r2SCAN predicts that TlCuSe2 (I-42d) has an optical reflectivity R at 450 nm of 26 %, an optical reflectivity R at 550 nm of 30 %, an optical reflectivity R at 633 nm of 35 % and an optical reflectivity R at 650 nm of 35 %.
r2SCAN gives orthorhombic SnIn₂Pt₃ (Cmcm) a Re εr at 633 nm wavelength of -7.4 and an imaginary permittivity ε″ at 633 nm of 12.
r2SCAN gives tetragonal ZnCu₇Ca₂ (P4̄m2) an absolute value of the nuclear quadrupole coupling constant of zinc of 4.59 MHz and a position of the highest-frequency peak in the zinc NQR spectrum of 1.38 MHz.
r2SCAN gives triclinic CdCuF₅ (P1̄) an electric field gradient (EFG) Vzz at cadmium nuclei of -6.43 ×10²¹ V/m² and an EFG asymmetry parameter η at the Cd site of 0.78.
r2SCAN gives tetragonal Au₃LaCa₂ (P4/mmm) an average Bader volume of Ca of 14.1 Å3, an average Bader volume of La of 21.9 Å3 and an average Bader volume of Au of 32.7 Å3.
r2SCAN predicts that HfZrAg3 (P4/nmm) has a cell volume per atom of 19.1 A^3/atom.
r2SCAN+rVV10 shifted to the HSE06 gap predicts that rhombohedral Li₂SeCl₆ (R3̄) has a refractive index in the long-wavelength limit of 2.20, an electronic dielectric constant of 4.83, a refractive index at 589 nm of 2.34, a static electronic birefringence of 0.047, a 589 nm birefringence of 0.056 and an Abbe number of 11.
r2SCAN gives orthorhombic GaMg (Pmma) a free-carrier plasma frequency of 9.02 eV, a √⟨v_F²⟩ of 13.6 ×10⁵ m/s, an electrical resistivity times electron MFP of 8.67 ×10⁻¹⁶ Ω m², a lowest plasma frequency ωp of 8.57 eV, a maximum plasma frequency of 9.31 eV and a ρ × λ (best axis) of 8.15 ×10⁻¹⁶ Ω m².
r2SCAN predicts that Ca2RhPdZn (Imm2) has a spectral width of the hyperbolic regime of 0.00 eV and an average imaginary part of the interband relative permittivity (800–2500 nm) of 22.
r2SCAN gives hexagonal AlIrHf (P6̄2m) an interband ε2 at 0.5 eV of 83, an interband ε2 at 0.75 eV of 41, an interband ε2 at 1 eV of 19, an interband ε2 at 1.25 eV of 13, an interband ε2 at 1.5 eV of 9.8 and an interband ε2 at 2 eV of 18.
r2SCAN predicts that MgPt2Au8 (C2/m) has an unscreened Drude plasma energy of 6.09 eV, a lowest bare plasma energy over all polarisations of 5.93 eV, a −Re(ε)/Im(ε) at a wavelength of 633 nm of 0.55, a solar energy absorption of an opaque layer of 31 %, a daylight transmittance of a 10 nm film of 30 % and a spectral width of the hyperbolic regime of 0.00 eV.
r2SCAN+rVV10 predicts that trigonal CeLiRbBr₆ (P3̄1c) has a Bader partial charge averaged over Rb sites of 0.86 e, a Bader partial charge averaged over Li sites of 0.91 e, a Bader partial charge averaged over Ce sites of 2.06 e and a Bader partial charge averaged over Br sites of -0.64 e.